compound & system & functional & remark & effective coordination number (ECoN) of cation layer 1 from the higher-vacuum-level surface & effective coordination number (ECoN) of cation layer 2 from the higher-vacuum-level surface & effective coordination number (ECoN) of cation layer 3 from the higher-vacuum-level surface & effective coordination number (ECoN) of cation layer 4 from the higher-vacuum-level surface & effective coordination number (ECoN) of cation layer 5 from the higher-vacuum-level surface & effective coordination number (ECoN) of cation layer 6 from the higher-vacuum-level surface \\
\hline
free-standing (110) slab of monoclinic (P21/c) Hf$_{0.5}$Zr$_{0.5}$O$_{2}$ with 8 cation layers & Hf/Zr alternating plane by plane, after adsorption of 4 H$_{2}$O per side per 38 Å² cell & r2SCAN+rVV10 & not checked against measurements; some molecules are loosely bound and turn easily; sensitive to the arrangement of H & 6.7 & 6.8 & 6.7 & 6.8 & 6.8 & 6.7 \\